Computed values

When orthorhombic Al₃InP₄ (space group Amm2) is calculated with DFT-HSE06, the calculated minimum direct band gap is 2.186 eV and the hole conductivity effective mass (directional harmonic mean) is 0.328 mₑ. When orthorhombic BiCu₂YO₂Se₂ (space group Cmm2) (at p = 15 GPa) is calculated with SCAN0, the calculated minimum direct band gap is 3.421 eV.